First-principles data

Crystal & Space group & System & Functional & Remark & Oxygen-17 hyperfine interaction tensor eigenvalue closest to zero [MHz] & Intermediate-magnitude principal value of the ¹⁷O hyperfine tensor [MHz] & ¹⁷O principal hyperfine coupling constant (largest in magnitude) [MHz] & Core correction A_1c to the ¹⁷O Fermi-contact hyperfine coupling [MHz] \\
\hline
corundum (alumina) & - & Y dopant on an Al site complexed with a Zn dopant on an Al site, charge +2, spin 3/2, about C1 symmetry, nucleus: O with 3 Al at 1.90 to 1.96 Å, 2.81 Å from the atom with the most spin & HSE06 hybrid DFT & the ground state is unsure & 18.8 & 19.9 & -90.4 & 31.2 \\
o-hafnium oxide & Pca2₁ & Sr dopant on a Hf site complexed with the H interstitial, charge 0, spin 1/2, about C1 symmetry, nucleus: O with 1 O at 2.06 Å, 2 Hf at 2.08 to 2.09 Å and 1 Sr at 2.32 Å, with the most spin & HSE06 hybrid DFT & this charge is never the stable one; the electron may be partly the host's own & 38.7 & 39.7 & -251 & 82.8 \\